DFT results

formula, symmetry, method, result
ScPt2Ga4, R-3m, PBEsol, formation enthalpy -0.77 eV atom⁻¹
MoMnC, Fdd2, r2SCAN, G 115 GPa; Young's modulus of elasticity 288 GPa